Simulation summary

Q: What does PET-OMAD-S (machine-learned potential) give for ScNaS2 (R-3m)?
A: The mean atomic volume is 19.7 Å3/atom.

Q: What does PBE give for In3N2P (P3m1)?
A: The mean atomic volume is 19.1 Å3/atom.